O6 Sn1 Sr2 Ti1 (Fm3̄m), uniaxial strain ε = +3% along [110] | GGA-PBE | theoretical smallest direct gap: 3.043 eV
Hf1 O2 Pb1 S1 (P4/mmm) | AM05 | hole mass (harmonic mean over directions): 0.276 m_e
Hf1 Mo1 N3 Zr1 (P3m1) | SevenNet-0 (machine-learned potential) | elastic constant C44: 10.82 GPa | Poisson's ratio (Hill average): 0.468 | longitudinal speed of sound in a polycrystal: 4.796 km/s | transverse speed of sound in a polycrystal: 1.178 km/s | elastic Debye temperature: 178.0 K
In3 Sn1 (C2/m) | PET-OMAD-S (machine-learned potential) (remark: doubtful) | energy of formation: 0.00 eV per atom